r2SCAN meta-GGA gives C in Fd-3m (under a constant hydrostatic tension of 2 GPa, in tension along [100], other stresses relaxed, stress and strain counted from the hydrostatic state) a spacing of the C-C neighbours stretched most by the load at 27.5% strain in tension of 1.708 Å, a spacing of the C-C neighbours stretched most by the load at 30% strain in tension of 1.726 Å, a spacing of the C-C neighbours stretched most by the load at 32.5% strain in tension of 1.746 Å, a spacing of the C-C neighbours stretched most by the load at 35% strain in tension of 1.766 Å, a spacing of the C-C neighbours stretched most by the load at 37.5% strain in tension of 1.786 Å and a spacing of the C-C neighbours stretched most by the load at 40% strain in tension of 1.807 Å.